We ran r2SCAN on Hf2ZrGa2 (P4/mbm) and found that its mean Bader basin volume (Hf) is 17.4 Å³, its mean Bader basin volume (Zr) is 18.3 Å³ and its mean Bader basin volume (Ga) is 21.9 Å³. We ran r2SCAN on SnInTi4N2 (No. 187) and found that its reflectance (450 nm) is 49 %, its reflectance (550 nm) is 54 %, its reflectance (633 nm) is 55 % and its reflectance (650 nm) is 55 %. We ran r2SCAN shifted to the HSE06 gap + SOC on PbCa3Br6Cl2 (No. 12) and found that its refractive index at long wavelengths is 1.90, its electronic permittivity is 3.59, its refractive index at 589 nm is 1.96, its birefringence at long wavelengths is 0.042, its birefringence at 589 nm is 0.047 and its Abbe number is 20. We ran r2SCAN+U on Co3MgP8O24 (No. 5) and found that its elastic constant (C46) is -5.0 GPa. When V2Re (I4/mmm) is calculated with r2SCAN, the wavelength (dip in reflectance) is 400 nm and the reflectance (dip in reflectance) is 54 %. When the 121Sb Mössbauer spectrum of Rb2In2Sb2O (C2/m) is calculated with r2SCAN+rVV10, the isomer shift against InSb (Sb) is -0.16 mm/s, the quadrupole coupling (Sb) is 3.45 mm/s, the field gradient Vzz (Sb) is -7.88 ×10²¹ V/m² and the field gradient's asymmetry (Sb) is 0.77. When Pu3BaCs2O12 (No. 2) is calculated with r2SCAN, the electron mass (at 20° from the normal to the ab plane) is 3.4 m_e and the electron mass (at 8° from [1−10]) is 7.7 m_e. We ran r2SCAN+U on Co4Na10O9 (No. 2) and found that its net magnetic moment is 0.00 μB/atom. We ran r2SCAN on Nb3Sc2Ge4 (No. 14) and found that its states at the Fermi level is 0.43 per eV per atom. When Mn2CrTi3(PO4)6 (R3) is calculated with r2SCAN+U shifted to the HSE06 gap, the computed onset above band gap is 0.00 eV, the onset of direct absorption at 10 per μm is 1.62 eV, the direct absorption at 589 nm is 0.00 per μm and the efficiency of an ideal solar cell 0.5 μm thick by direct absorption is 11.1 %. When Ba3Sn2P4 (P21/c) is calculated with r2SCAN+rVV10, the computed least direct gap with spin-orbit coupling is 1.17 eV. We ran r2SCAN on LuAl (Pbcm) and found that its states at the Fermi level is 0.71 per eV per atom.